Simulation summary

Within transition-state theory on optB88-vdW//r²SCAN+rVV10, the reaction Ru(EtCp)2 → C14H17Ru* + H* (by C-H scission; Ru(EtCp)2 = bis(ethylcyclopentadienyl)ruthenium) at a full inhibitor layer of pyridine (bound by pyridine → pyridine*; 2.5 per nm²) on pristine Ru(0001) (10 Pa gas pressure, 1.57 nm² cell) (remark: not checked against measurements; assumes that the H is carried off; other bonds change too; the inhibitors move aside, over an unknown barrier; with estimated vibrations) is found to have a common logarithm of the net per-site reaction rate in s⁻¹ at 150 °C, competition from other reactions ignored of -2.4, a common logarithm of the net per-site reaction rate in s⁻¹ at 250 °C, competition from other reactions ignored of -2.3 and a common logarithm of the net per-site reaction rate in s⁻¹ at 350 °C, competition from other reactions ignored of -2.1.
The reaction [C2H5O]* + RuCp2 → C5H5* + [C2H5O]Ru(C5H5) (RuCp2 = bis(cyclopentadienyl)ruthenium) at a full inhibitor layer of ethanol (bound by EtOH → C2H5O* + ½ H2; 4.7 per nm²), less one molecule per cell, on pristine Cu(111) (10 Pa gas pressure, 1.48 nm² cell) was studied in transition-state theory on r²SCAN+rVV10 (remark: not checked against measurements; a lower path may exist; an inhibitor lifts off the surface, over an unknown barrier; from a constrained structure, not a true saddle; the true top may be higher; with estimated vibrations), where its common logarithm of the net per-site reaction rate in s⁻¹ at 150 °C, competition from other reactions ignored equals -25.3, its common logarithm of the net per-site reaction rate in s⁻¹ at 250 °C, competition from other reactions ignored equals -20.4 and its common logarithm of the net per-site reaction rate in s⁻¹ at 350 °C, competition from other reactions ignored equals -17.0.
The reaction OH* + AcOH → OAc* + H2O (AcOH = acetic acid) on amorphous Al2O3 surface bearing 7.2 OH groups per nm² (10 Pa gas pressure, 1.11 nm² cell) was studied in transition-state theory on HSE06-D3(BJ)//r²SCAN+rVV10 (remark: r2SCAN+rVV10 missed its lab check on sticking probabilities; includes a surface proton's move; one patch of a glass that a learned potential made; other bonds change too; the slab has a lower form; with estimated vibrations), where its common logarithm of the net per-site reaction rate in s⁻¹ at 150 °C, competition from other reactions ignored equals 4.5, its common logarithm of the net per-site reaction rate in s⁻¹ at 250 °C, competition from other reactions ignored equals 4.5, its common logarithm of the net per-site reaction rate in s⁻¹ at 350 °C, competition from other reactions ignored equals 4.4 and its common logarithm of the net per-site reaction rate in s⁻¹ at 450 °C, competition from other reactions ignored equals 4.3.
The reaction O-H* + Ru(dmbd)(CO)3 → O-Ru(CO)3(dmbd·H)* (Ru(dmbd)(CO)3 = tricarbonyl(2,3-dimethylbutadiene)ruthenium) on methylated amorphous SiO2 (a model of SiOCH), with 2.8 Si-CH3 and 1.4 OH per nm² (1.45 nm² cell, gas at 10 Pa) was studied in transition-state theory on HSE06-D3(BJ)//r²SCAN+rVV10 (remark: r2SCAN+rVV10 missed its lab check on sticking probabilities; a lower path may exist; one patch of a glass that a learned potential made; the product can fall back, so it assumes a further step that takes 1 s; the slab may have a lower form), where its common logarithm of the net per-site reaction rate in s⁻¹ at 150 °C, competition from other reactions ignored equals -9.0, its common logarithm of the net per-site reaction rate in s⁻¹ at 250 °C, competition from other reactions ignored equals -9.9, its common logarithm of the net per-site reaction rate in s⁻¹ at 350 °C, competition from other reactions ignored equals -10.7 and its common logarithm of the net per-site reaction rate in s⁻¹ at 450 °C, competition from other reactions ignored equals -11.3.
The reaction [C5H7O2]* + Ru(PhEt)(Et-chd) → [C5H7O2]Ru(PhEt)* + Et-chd (Ru(PhEt)(Et-chd) = (1-ethyl-1,4-cyclohexadiene)(ethylbenzene)ruthenium) at a full inhibitor layer of acetylacetone (enol) (bound by Hacac → C5H7O2* + ½ H2; 3.4 per nm²) on bare TiN(100) (1.78 nm² cell, gas at 10 Pa) was studied in transition-state theory on rev-vdW-DF2//r²SCAN+rVV10 (remark: not checked against measurements; from a constrained structure, not a true saddle; the final products' energy is unknown; with estimated vibrations), where its common logarithm of the net per-site reaction rate in s⁻¹ at 150 °C, competition from other reactions ignored equals -59.0, its common logarithm of the net per-site reaction rate in s⁻¹ at 250 °C, competition from other reactions ignored equals -48.0 and its common logarithm of the net per-site reaction rate in s⁻¹ at 350 °C, competition from other reactions ignored equals -40.5.
The reaction Ru(EtCp)2 → Ru(EtCp)* + EtCp* (Ru(EtCp)2 = bis(ethylcyclopentadienyl)ruthenium) at a full inhibitor layer of pyridine (bound by pyridine → C5H4N* + ½ H2; 4.7 per nm²), less one molecule per cell, on bare W(110) (1.48 nm² cell, gas at 10 Pa) was studied in transition-state theory on optB88-vdW//r²SCAN+rVV10 (remark: not checked against measurements; a product has no bond to the surface, and might desorb; a spectator ligand has slipped on or left its metal; from a constrained structure, not a true saddle; the inhibitors move aside, over an unknown barrier; the true top may be higher; with estimated vibrations), where its common logarithm of the net per-site reaction rate in s⁻¹ at 150 °C, competition from other reactions ignored equals -23.3, its common logarithm of the net per-site reaction rate in s⁻¹ at 250 °C, competition from other reactions ignored equals -19.2 and its common logarithm of the net per-site reaction rate in s⁻¹ at 350 °C, competition from other reactions ignored equals -16.3.
Within transition-state theory on r²SCAN+rVV10, the reaction O-H* + RuO4 → O-RuO3(OH)* on β-Si3N4(0001) with mixed OH/NH termination (6.0 and 6.0 groups per nm², respectively) (10 Pa gas pressure, 1.50 nm² cell) (remark: this method missed its lab check on sticking probabilities; the product can fall back, so it assumes a further step that takes 1 s; the slab has a lower form) is found to have a common logarithm of the net per-site reaction rate in s⁻¹ at 150 °C, competition from other reactions ignored of -19.0, a common logarithm of the net per-site reaction rate in s⁻¹ at 250 °C, competition from other reactions ignored of -17.7, a common logarithm of the net per-site reaction rate in s⁻¹ at 350 °C, competition from other reactions ignored of -16.8 and a common logarithm of the net per-site reaction rate in s⁻¹ at 450 °C, competition from other reactions ignored of -16.2.
Within transition-state theory on r²SCAN+rVV10, the reaction [C4H7O]* + Mo(NtBu)2(NMe2)2 → NMe2* + [C4H7O]Mo(NtBu)2(NMe2)* (Mo(NtBu)2(NMe2)2 = bis(tert-butylimido)bis(dimethylamido)molybdenum) at a full inhibitor layer of butanal (bound by butanal → C4H7O* + ½ H2; 5.9 per nm²), less one molecule per cell, on pristine Mo(110) (10 Pa gas pressure, 1.54 nm² cell) (remark: not checked against measurements; from a constrained structure, not a true saddle; the final products' energy is unknown; with estimated vibrations) is found to have a common logarithm of the net per-site reaction rate in s⁻¹ at 150 °C, competition from other reactions ignored of -65.6, a common logarithm of the net per-site reaction rate in s⁻¹ at 250 °C, competition from other reactions ignored of -54.3 and a common logarithm of the net per-site reaction rate in s⁻¹ at 350 °C, competition from other reactions ignored of -46.6.
Within transition-state theory on r²SCAN+rVV10, the reaction HfCp2Me2 → Hf(C5H5)Me2* + C5H5* (HfCp2Me2 = bis(cyclopentadienyl)dimethylhafnium) on pristine Pt(111) (10 Pa gas pressure, 1.07 nm² cell) (remark: this method missed its lab check on sticking probabilities; a higher saddle may lie on the way; a lower, reacted state exists; its electronic state is in doubt; the product can fall back, so it assumes a further step that takes 1 s) is found to have a common logarithm of the net per-site reaction rate in s⁻¹ at 150 °C, competition from other reactions ignored of 4.1, a common logarithm of the net per-site reaction rate in s⁻¹ at 250 °C, competition from other reactions ignored of 4.1, a common logarithm of the net per-site reaction rate in s⁻¹ at 350 °C, competition from other reactions ignored of 4.0 and a common logarithm of the net per-site reaction rate in s⁻¹ at 450 °C, competition from other reactions ignored of 3.1.
Within transition-state theory on rev-vdW-DF2//r²SCAN+rVV10, the reaction [C2H3O2]* + Ru(EtCp)2 → EtCp* + [C2H3O2]Ru(EtCp)* (Ru(EtCp)2 = bis(ethylcyclopentadienyl)ruthenium) at a full inhibitor layer of acetic acid (bound by AcOH + OH* → C2H3O2* + H2O; 5.7 per nm²) on wurtzite-type CoO(0001) surface with a bridging OH coverage of 5.7 nm⁻² (model of the native oxide of Co) (10 Pa gas pressure, 1.40 nm² cell) (remark: not checked against measurements; from a constrained structure, not a true saddle; the final products' energy is unknown; this method nearly closes the oxide's gap; with estimated vibrations) is found to have a common logarithm of the net per-site reaction rate in s⁻¹ at 150 °C, competition from other reactions ignored of -47.9, a common logarithm of the net per-site reaction rate in s⁻¹ at 250 °C, competition from other reactions ignored of -39.0 and a common logarithm of the net per-site reaction rate in s⁻¹ at 350 °C, competition from other reactions ignored of -32.9.
Within transition-state theory on r²SCAN+rVV10, the reaction MoO2Cl* + H2 → MoHOCl(OH)* on AlN(0001) terminated by 75% Al-NH2 and 25% Al-NH3, following the surface step N-H(s) + MoO2Cl2 → N-MoO2Cl(s) + HCl (10 Pa gas pressure, 1.00 nm² cell) (remark: not checked against measurements; the polar slab has an unscreened field; the precursor's own reaction is doubtful; the product can fall back, so it assumes a further step that takes 1 s; the reference surface relaxed to a lower form; with estimated vibrations) is found to have a common logarithm of the net per-site reaction rate in s⁻¹ at 150 °C, competition from other reactions ignored of -22.2, a common logarithm of the net per-site reaction rate in s⁻¹ at 250 °C, competition from other reactions ignored of -20.3, a common logarithm of the net per-site reaction rate in s⁻¹ at 350 °C, competition from other reactions ignored of -19.0 and a common logarithm of the net per-site reaction rate in s⁻¹ at 450 °C, competition from other reactions ignored of -18.2.
The reaction Hf(NMe2)4 → HfC8H24N4(H)* (in which the surface's O-H bond parts, with what it took from the surface in brackets; Hf(NMe2)4 = tetrakis(dimethylamido)hafnium) at a full inhibitor layer of ethanol (bound by EtOH + OH* → C2H5O* + H2O; 5.9 per nm²) on amorphous HfO2 with 6.7 OH per nm² (1.19 nm² cell, gas at 10 Pa) was studied in transition-state theory on ωB97M-V//r²SCAN+rVV10 (remark: not checked against measurements; a product has no bond to the surface, and might desorb; one patch of a glass that a learned potential made; the product can fall back, so it assumes a further step that takes 1 s; with estimated vibrations), where its common logarithm of the net per-site reaction rate in s⁻¹ at 150 °C, competition from other reactions ignored equals -31.3, its common logarithm of the net per-site reaction rate in s⁻¹ at 250 °C, competition from other reactions ignored equals -29.3 and its common logarithm of the net per-site reaction rate in s⁻¹ at 350 °C, competition from other reactions ignored equals -27.9.
The reaction Si-H* + Hf(NMe2)4 → Si-NMe2* + HfH(NMe2)3 (Hf(NMe2)4 = tetrakis(dimethylamido)hafnium) at a full inhibitor layer of butylphosphonic acid (bound by BuPO3H2 + H* → PC4H10O3* + H2; 5.1 per nm²) on dimerized Si(100)-(2×1) surface saturated with one H atom per dimer atom (10 Pa gas pressure, 1.18 nm² cell) was studied in transition-state theory on optB88-vdW//r²SCAN+rVV10 (remark: not checked against measurements; a surface atom is drawn up, over an unknown barrier; from a constrained structure, not a true saddle; other bonds change too; the final products' energy is unknown; with estimated vibrations), where its common logarithm of the net per-site reaction rate in s⁻¹ at 150 °C, competition from other reactions ignored equals -60.7, its common logarithm of the net per-site reaction rate in s⁻¹ at 250 °C, competition from other reactions ignored equals -50.1 and its common logarithm of the net per-site reaction rate in s⁻¹ at 350 °C, competition from other reactions ignored equals -42.9.
Within transition-state theory on rev-vdW-DF2//r²SCAN+rVV10, the reaction O-[C5H13O2Si]* + Ru(EtCp)2 → O-Ru(EtCp)* + [C5H13O2Si]EtCp (Ru(EtCp)2 = bis(ethylcyclopentadienyl)ruthenium) at a full inhibitor layer of trimethoxy(propyl)silane (bound by Si(nPr)(OMe)3 + H* → SiC5H13O2* + CH4O; 1.6 per nm²), less one molecule per cell, on amorphous Ta2O5 with 4.7 OH per nm² (1.27 nm² cell, gas at 10 Pa) (remark: not checked against measurements; from a constrained structure, not a true saddle; one patch of a glass that a learned potential made; the final products' energy is unknown; the slab has a lower form; with estimated vibrations) is found to have a common logarithm of the net per-site reaction rate in s⁻¹ at 150 °C, competition from other reactions ignored of -54.7, a common logarithm of the net per-site reaction rate in s⁻¹ at 250 °C, competition from other reactions ignored of -44.7 and a common logarithm of the net per-site reaction rate in s⁻¹ at 350 °C, competition from other reactions ignored of -37.9.
The reaction O-H* + MoO2Cl2 → O-MoO2Cl* + HCl at a full inhibitor layer of bis(dimethylamino)dimethylsilane (bound by SiMe2(NMe2)2 + 2 H* → SiC4H13N* + C2H7N; 2.0 per nm²), less one molecule per cell, on amorphous WO3 slab with a surface OH density of 4.1 per nm², modeling the native oxide on tungsten (10 Pa gas pressure, 1.46 nm² cell) was studied in transition-state theory on ωB97M-V//r²SCAN+rVV10 (remark: not checked against measurements; from a constrained structure, not a true saddle; one patch of a glass that a learned potential made; with estimated vibrations), where its common logarithm of the net per-site reaction rate in s⁻¹ at 250 °C, competition from other reactions ignored equals 4.1, its common logarithm of the net per-site reaction rate in s⁻¹ at 400 °C, competition from other reactions ignored equals 3.4 and its common logarithm of the net per-site reaction rate in s⁻¹ at 550 °C, competition from other reactions ignored equals 2.7.
Within transition-state theory on rev-vdW-DF2//r²SCAN+rVV10, the reaction OH* + AcOH → OAc* + H2O (AcOH = acetic acid) on Cu2O(100) with a bridging OH density of 5.6 nm⁻², as a model of the native oxide on Cu (10 Pa gas pressure, 1.43 nm² cell) (remark: this method missed its lab check on sticking probabilities) is found to have a common logarithm of the net per-site reaction rate in s⁻¹ at 150 °C, competition from other reactions ignored of 2.8, a common logarithm of the net per-site reaction rate in s⁻¹ at 250 °C, competition from other reactions ignored of 2.2, a common logarithm of the net per-site reaction rate in s⁻¹ at 350 °C, competition from other reactions ignored of 1.7 and a common logarithm of the net per-site reaction rate in s⁻¹ at 450 °C, competition from other reactions ignored of 1.5.